At the binary-encounter-Bethe (BEB) theory on G0W0 levels//ωB97X-D3(BJ) level, gaseous SF4 (name: sulfur tetrafluoride) (remark: not checked against measurements) shows an electron-impact TICS at 15 eV of 0.0964 Å², an electron-impact TICS at 20 eV of 0.895 Å², an electron-impact TICS at 30 eV of 3.10 Å², an electron-impact TICS at 50 eV of 5.66 Å², an electron-impact TICS at 70 eV of 6.80 Å² and an electron-impact TICS at 100 eV of 7.35 Å².
According to binary-encounter-Bethe (BEB) theory on G0W0 levels//ωB97X-D3(BJ), gaseous CF3CN (name: trifluoroacetonitrile) (remark: not checked against measurements) has an electron-impact TICS at 15 eV of 0.0761 Å², an electron-impact TICS at 20 eV of 1.04 Å², an electron-impact TICS at 30 eV of 3.33 Å², an electron-impact TICS at 50 eV of 6.02 Å², an electron-impact TICS at 70 eV of 7.14 Å² and an electron-impact TICS at 100 eV of 7.63 Å².
According to binary-encounter-Bethe (BEB) theory on G0W0 levels//ωB97X-D3(BJ), gaseous OsF6 (name: osmium hexafluoride) (remark: not checked against measurements) has an electron-impact TICS at 15 eV of 0.0979 Å², an electron-impact TICS at 20 eV of 1.37 Å², an electron-impact TICS at 30 eV of 4.88 Å², an electron-impact TICS at 50 eV of 8.74 Å², an electron-impact TICS at 70 eV of 10.4 Å² and an electron-impact TICS at 100 eV of 11.3 Å².